DFT results

GdNbO4 [C2/c] | PBE0 | maximum atom-resolved spin moment: 6.939 μB